Calculated properties

* Ru(0001), with a quarter layer of O in hcp hollows (2×2), reacted Mo(C6H6)2 (split into C6H6Mo (on O and Ru) and C6H6 (with no bond to the surface)), coverage 0.99 per nm²: r2SCAN on r2SCAN+rVV10 geometries (remark: other products may be lower) adsorbate-modified work function 3.97 eV